## YAlS3 in Pm-3m, 2.5 GPa
PBEsol results
cell parameter a: 4.540 Å
density: 3.763 g/cm3
mean nearest-neighbour distance: 2.458 Å
average nearest-neighbor distance at the 2-coordinate S site: 2.270 Å

## L10 NiCu in P4/mmm
PBE results
cell parameter a: 2.504 Å
unit-cell parameter c: 3.607 Å
density: 8.977 g/cm3
mean nearest-neighbour distance: 2.504 Å
shortest center-to-vertex distance in the Ni coordination polyhedron: 2.504 Å
d_max from Ni to its first coordination shell: 2.527 Å

## ZnTe in P63mc, -1% uniaxial strain along [0001]
PBEsol results
cell parameter a: 4.285 Å
unit-cell parameter c: 13.88 Å
density: 5.809 g/cm3
mean nearest-neighbour distance: 2.612 Å
shortest center-to-vertex distance in the Zn coordination polyhedron: 2.606 Å
d_max from Zn to its first coordination shell: 2.619 Å
expt.: unstrained ZnTe (cubic, F-43m): density 5.636 g/cm³ (single crystal, 298 K)

## DyCr2C2 in C2/c
PBE results
cell parameter a: 8.820 Å
unit-cell parameter b: 5.540 Å
unit-cell parameter c: 6.300 Å
∠(a, c) of the conventional cell: 128.2 °

## CrNbS4 in P-6m2, 4 GPa
rVV10 results
remark: doubtful
cell parameter a: 3.201 Å
unit-cell parameter c: 11.62 Å
density: 4.400 g/cm3
mean nearest-neighbour distance: 2.399 Å
shortest center-to-vertex distance in the Nb coordination polyhedron: 2.460 Å
d_max from Nb to its first coordination shell: 2.460 Å

## ordered Ba0.5Ca0.5Sb2 in Pm, -0.8% equibiaxial strain in (001)
PBE results
cell parameter a: 4.822 Å
unit-cell parameter b: 4.338 Å
unit-cell parameter c: 9.568 Å
density: 5.651 g/cm3
mean nearest-neighbour distance: 3.115 Å
shortest center-to-vertex distance in the Ca coordination polyhedron: 3.298 Å

## Zr4Hf4CN7 in Amm2, 5 GPa
PBEsol results
cell parameter a: 4.515 Å
unit-cell parameter b: 9.026 Å
unit-cell parameter c: 9.026 Å
density: 10.74 g/cm3
mean nearest-neighbour distance: 2.232 Å
average nearest-neighbor distance at the 6-coordinate Zr site: 2.267 Å

## Nb5VN3 in Cm, +1.5% equibiaxial strain in (001)
PBE results
cell parameter a: 5.315 Å
unit-cell parameter b: 9.256 Å
unit-cell parameter c: 4.866 Å
density: 7.736 g/cm3
mean nearest-neighbour distance: 2.117 Å
shortest center-to-vertex distance in the Nb coordination polyhedron: 2.141 Å

## ordered Sn0.5Si0.5O2 in Cmmm, +2% equibiaxial strain in (010)
PBE results
cell parameter a: 6.456 Å
unit-cell parameter b: 6.476 Å
unit-cell parameter c: 3.037 Å
density: 5.514 g/cm3
mean nearest-neighbour distance: 1.890 Å
shortest center-to-vertex distance in the Si coordination polyhedron: 1.822 Å

## ordered PtGe0.25Si0.75 in Pm, under uniaxial strain of -1% in the [100] direction
PBEsol results
cell parameter a: 5.573 Å
unit-cell parameter b: 3.644 Å
unit-cell parameter c: 5.974 Å
density: 12.83 g/cm3
mean nearest-neighbour distance: 2.426 Å
shortest center-to-vertex distance in the Ge coordination polyhedron: 2.498 Å

## TiAl in P-6m2, -3% equibiaxial strain in (0001)
PBEsol results
cell parameter a: 2.759 Å
unit-cell parameter c: 4.692 Å
density: 4.018 g/cm3
mean nearest-neighbour distance: 2.759 Å
shortest center-to-vertex distance in the Al coordination polyhedron: 2.759 Å
d_max from Al to its first coordination shell: 2.836 Å
expt.: unstrained TiAl (P4/mmm): density 3.8 g/cm³ (stoichiometric binary)

## InAuS3 in C2/c, -2.4% equibiaxial strain in (100)
PBE results
cell parameter a: 5.558 Å
unit-cell parameter b: 11.83 Å
unit-cell parameter c: 7.234 Å
density: 6.040 g/cm3
mean nearest-neighbour distance: 2.420 Å
shortest center-to-vertex distance in the In coordination polyhedron: 2.566 Å

## cubic SrTiO3 in Pm-3m, 3 GPa
PBE results
cell parameter a: 3.919 Å
density: 5.063 g/cm3
mean nearest-neighbour distance: 2.122 Å
expt.: SrTiO3 (cubic perovskite, Pm-3m) at ambient pressure: a = 3.905 Å (bulk); SrTiO3 (cubic, Pm-3m) at ambient pressure: density 5.11 g/cm³

## ordered Mg0.375Zn0.625O in Pm, -1% equibiaxial strain in (001)
PBE results
cell parameter a: 5.527 Å
unit-cell parameter b: 6.514 Å
unit-cell parameter c: 5.678 Å
density: 4.288 g/cm3
mean nearest-neighbour distance: 1.963 Å
shortest center-to-vertex distance in the Mg coordination polyhedron: 1.957 Å

## ordered PdGe0.25Si0.75 in Pm, +1.2% equibiaxial strain in (001)
PBEsol results
cell parameter a: 5.711 Å
unit-cell parameter b: 3.479 Å
unit-cell parameter c: 6.062 Å
density: 8.033 g/cm3
mean nearest-neighbour distance: 2.451 Å
shortest center-to-vertex distance in the Ge coordination polyhedron: 2.508 Å

## CdHgBe3Se5 in Imm2, under uniaxial strain of +1.2% in the [100] direction
PBE results
cell parameter a: 3.920 Å
unit-cell parameter b: 3.872 Å
unit-cell parameter c: 28.93 Å
density: 5.559 g/cm3
mean nearest-neighbour distance: 2.359 Å
shortest center-to-vertex distance in the Hg coordination polyhedron: 2.671 Å

## ZnS in P63mc
PBEsol results
cell parameter a: 3.786 Å
unit-cell parameter c: 43.30 Å
density: 4.214 g/cm3
mean nearest-neighbour distance: 2.319 Å
shortest center-to-vertex distance in the S coordination polyhedron: 2.318 Å
d_max from S to its first coordination shell: 2.323 Å
expt.: ZnS (wurtzite, P63mc): density 4088 kg/m³ (298 K)

## Sc6InN7 in R-3m, -1.5% equibiaxial strain in (0001)
PBEsol results
cell parameter a: 3.140 Å
unit-cell parameter c: 54.75 Å
density: 5.142 g/cm3
mean nearest-neighbour distance: 2.225 Å
shortest center-to-vertex distance in the N coordination polyhedron: 2.204 Å
d_max from N to its first coordination shell: 2.283 Å

## Ta2NbN3 in P-6m2
PBE results
cell parameter a: 2.955 Å
unit-cell parameter c: 8.684 Å
density: 12.57 g/cm3
mean nearest-neighbour distance: 2.234 Å
shortest center-to-vertex distance in the N coordination polyhedron: 2.231 Å
d_max from N to its first coordination shell: 2.241 Å

## TiNiCuAl in P4mm, -1.2% equibiaxial strain in (001)
PBE results
cell parameter a: 2.844 Å
unit-cell parameter c: 6.587 Å
density: 6.144 g/cm3
mean nearest-neighbour distance: 2.539 Å
shortest center-to-vertex distance in the Al coordination polyhedron: 2.484 Å
d_max from Al to its first coordination shell: 2.565 Å

## WMoSi4 in P2, +1.5% biaxial strain in the (001) plane
PBEsol results
cell parameter a: 4.640 Å
unit-cell parameter b: 8.042 Å
unit-cell parameter c: 6.524 Å
density: 8.024 g/cm3
mean nearest-neighbour distance: 2.546 Å
shortest center-to-vertex distance in the Si coordination polyhedron: 2.538 Å

## ordered W0.5Mo0.5O3 in P21, +1.6% equibiaxial strain in (001)
PBEsol results
cell parameter a: 3.965 Å
unit-cell parameter b: 7.562 Å
unit-cell parameter c: 7.353 Å
density: 5.660 g/cm3
mean nearest-neighbour distance: 1.783 Å
shortest center-to-vertex distance in the O coordination polyhedron: 1.725 Å

## ZrSi2N4 in R3m, +3.6% biaxial strain in the (0001) plane
PBEsol results
cell parameter a: 5.931 Å
unit-cell parameter c: 14.40 Å
density: 4.621 g/cm3
mean nearest-neighbour distance: 1.882 Å
shortest center-to-vertex distance in the N coordination polyhedron: 1.785 Å
d_max from N to its first coordination shell: 2.175 Å

## NaLaTi2O6 in I-42m, -1.2% equibiaxial strain in (001)
PBEsol results
cell parameter a: 5.340 Å
unit-cell parameter c: 7.865 Å
density: 5.236 g/cm3
mean nearest-neighbour distance: 2.044 Å
shortest center-to-vertex distance in the La coordination polyhedron: 2.450 Å
d_max from La to its first coordination shell: 2.670 Å

## Pt2GaSb in Pmn21
PBEsol results
cell parameter a: 3.824 Å
unit-cell parameter b: 6.007 Å
unit-cell parameter c: 6.158 Å
density: 13.66 g/cm3
mean nearest-neighbour distance: 2.582 Å
shortest center-to-vertex distance in the Sb coordination polyhedron: 2.660 Å

## Cr3SnN in R-3m
PBE results
cell parameter a: 5.593 Å
unit-cell parameter c: 6.865 Å
density: 7.734 g/cm3
mean nearest-neighbour distance: 2.142 Å

## BaZn2V2O8 in P-3m1
PBE+U results
cell parameter a: 5.740 Å
unit-cell parameter c: 8.275 Å

## BaScGa8 in C2/m
PBEsol results
cell parameter a: 11.35 Å
unit-cell parameter b: 4.598 Å
unit-cell parameter c: 8.187 Å
density: 6.123 g/cm3
mean nearest-neighbour distance: 2.653 Å
∠(a, c) of the conventional cell: 110.0 °

## ZrTiCu2 in P4mm, -0.5% biaxial strain in the (001) plane
PBEsol results
cell parameter a: 4.367 Å
unit-cell parameter c: 9.691 Å
density: 7.174 g/cm3
mean nearest-neighbour distance: 2.663 Å
shortest center-to-vertex distance in the Cu coordination polyhedron: 2.577 Å
d_max from Cu to its first coordination shell: 3.286 Å

## Ta3WC4 in C2/m, 46% unlike-species pairs, C2/m ordering
r2SCAN results
cell parameter a: 10.91 Å
unit-cell parameter b: 6.317 Å
unit-cell parameter c: 5.430 Å
density: 14.60 g/cm3
mean nearest-neighbour distance: 2.181 Å
∠(a, c) of the conventional cell: 109.7 °

## Tb2FeIr5B2 in P4/mbm
PBE results
cell parameter a: 9.587 Å
unit-cell parameter c: 3.167 Å

## WZrS2Te2 in P-6m2, +1.5% biaxial strain in the (0001) plane
rVV10 results
cell parameter a: 3.650 Å
unit-cell parameter c: 12.98 Å
density: 6.590 g/cm3
mean nearest-neighbour distance: 2.702 Å
shortest center-to-vertex distance in the S coordination polyhedron: 2.626 Å
d_max from S to its first coordination shell: 2.626 Å